Computed values

Y2Pt10Cd3Ga [Amm2] was studied in DFT (PBEsol), where its DOS near E<sub>F</sub> (about ±0.4 eV) equals 0.489 states/eV per atom.